DFT results

Formula; Symmetry; System; Functional; Remark; Result
RhPt5; P4/mmm; Pd substituting for Pt (site 3 of 3), 1 in 45; DFT-PBEsol; -; density of states within about 0.4 eV of the Fermi energy 1.511 states/eV per atom
PtIr₂Sc₄; R-3m; neutral point defect V_Sc (13-fold site), 28-atom host supercell; DFT-r2SCAN; -; density of states within about 0.4 eV of the Fermi energy 0.513 states/eV per atom
ZnAuLa₂Si₂; P-6m2; neutral point defect V_La, 24-atom host supercell; TM; -; density of states within about 0.4 eV of the Fermi energy 0.522 states/eV per atom
Hf3ZrBi2As2; P3m1; -; OFR2; -; density of states within about 0.4 eV of the Fermi energy 0.321 states/eV per atom
NbZr₄CN₄; R-3m; neutral point defect Nb_Zr (next to 6 N), 30-atom host supercell; DFT-PBEsol; doubtful: it relaxed to a cell whose proportions differ from the given one's by over 8%; density of states within about 0.4 eV of the Fermi energy 0.299 states/eV per atom
Pd₄Se₅S₃; R3; -; DFT-r2SCAN; -; density of states within about 0.4 eV of the Fermi energy 0.571 states/eV per atom
TaSc₂Ba₃O₉; P-3m1; neutral point defect Ba_Sc, 30-atom host supercell; HSEsol; -; density of states within about 0.4 eV of the Fermi energy 0.234 states/eV per atom
SnPd₉Hf₂; P4/mmm; neutral point defect Pd_Hf, 24-atom host supercell; DFT-PBEsol; -; density of states within about 0.4 eV of the Fermi energy 0.586 states/eV per atom
Ti7CN6; C2/m; neutral Ti vacancy (site 3 of 4), 42-atom cell; r2SCAN+rVV10; -; density of states within about 0.4 eV of the Fermi energy 0.317 states/eV per atom
Pd₆VSb; P4/mmm; neutral point defect Sb_V, 32-atom host supercell; DFT-HSE06; -; "density of states within about 0.4 eV of the Fermi energy 0.308 states/eV per atom; DOS spin polarization near E_F 14.99 %; total spin moment m_s of the cell 6.679 μ_B; maximum local spin moment 2.089 μ_B"
Al₁₀Cu₃Ru₂; P-1; -; MVS; -; density of states within about 0.4 eV of the Fermi energy 0.380 states/eV per atom
SnAg₂Au; P4/mmm; neutral point defect Ag_Au, 32-atom host supercell; DFT-HSE06; -; density of states within about 0.4 eV of the Fermi energy 0.255 states/eV per atom